Computed values

C15 V2Zr, on the lattice of ZrMo2 by PBEsol => mean distance to the closest neighbouring atom 2.816 Å, mean V-site bond distance (CN = 6) 2.662 Å